Computed values

orthorhombic Ba1 Se1 Te1 (space group Imm2)
functional: PBEsol
remark: doubtful: it relaxed to a cell whose proportions differ from the given one's by over 8%
density of states within about 0.4 eV of the Fermi level: 0.157 states/eV per atom

PtCoGe (space group P3m1), (11-20) surface, 8.1 Å film
functional: HSE06
density of states within about 0.2 eV of the Fermi level: 0.276 states/eV per atom
spin polarisation near the Fermi level: 3.41 %
largest spin moment on one atom: 2.194 μB

tetragonal Co2 Ir1 Pt1(100) (space group P4/nmm), film thickness 5.6 Å
functional: HSE06
remark: doubtful: the result may owe much to the strain of another method's geometry
largest spin moment on one atom: 2.491 μB

triclinic Nb4 Ru1 (space group P$\bar{1}$), neutral H interstitial defect (H$_\text{i}$), 35-atom supercell
functional: vdW-DF2
density of states within about 0.4 eV of the Fermi level: 0.783 states/eV per atom

rhombohedral In2 N7 Sc3 Y2 (space group R3m), Lu-for-Sc substitution (LuSc) (site 3 of 3), 1 out of 9
functional: r²SCAN
lattice constant a: 3.321 Å
lattice constant c: 56.04 Å
mean distance from the doped site to its 6 nearest neighbours: 2.337 Å
change in volume per atom: 0.728 %

tetragonal As1 La1 Ni1 Rh1 Sn1(100) (space group P4/nmm), film thickness 12.8 Å
functional: optPBE-vdW
work function: 4.05 eV

orthorhombic Fe11 Mn1 Pd2 Pt2 (space group Amm2), neutral Mn-on-Pd antisite defect (MnPd), 32-atom supercell
functional: r²SCAN
density of states within about 0.4 eV of the Fermi level: 0.749 states/eV per atom
spin polarisation near the Fermi level: -63.52 %
net spin moment of the cell: 76.7 μB
largest spin moment on one atom: 3.727 μB

tetragonal Bi1 Ca8 Sb5 (space group I$\bar{4}$)
functional: r²SCAN
lattice constant a: 9.514 Å
lattice constant c: 9.479 Å

TaW2Mo4 (space group I4mm)
functional: AM05
density of states within about 0.4 eV of the Fermi level: 0.479 states/eV per atom

tetragonal lanthanum vanadate(001) (space group I4$_{1}$/a), film thickness 11.9 Å
functional: r²SCAN
electron affinity: 3.72 eV

tetragonal Ag5 Mg1 Y2 (space group I4/mmm), neutral vacant Ag site (VAg) (next to 8 Ag, 2 Mg and 4 Y), 32-atom cell, chemical potentials of the pure elements
functional: r2SCAN+D3(BJ)
remark: doubtful: it includes the strain energy of another functional's geometry
defect formation energy: 1.12 eV

orthorhombic In6 N1 P1 Sb4 (space group Pmm2), Sn-for-Sb substitution (SnSb) (site 1 of 2), 1 out of 8
functional: SOGGA
remark: doubtful: it includes the strain energy of another functional's geometry
substitution energy: 0.48 eV

Au14CuGe (space group Amm2), neutral Au vacancy (site 3 of 7), 32-atom cell, from the pure elements
functional: PBEsol
defect formation energy: 0.58 eV

orthorhombic Pd3 V2(110) (space group Cmcm), film thickness 8.9 Å
functional: r²SCAN
remark: doubtful: a missing or small moment may come from starting with too little spin, or none
surface energy: 2.25 J/m²

HfRu3C (space group Pm-3m), neutral Hf-on-Ru antisite, 40-atom cell, from the pure elements
functional: SevenNet-l3i5 (machine-learned potential)
defect formation energy: 0.42 eV

orthorhombic C1 Ca1 P1 Ru2 (space group Cmcm)
functional: PBEsol
density of states within about 0.2 eV of the Fermi level: 0.455 states/eV per atom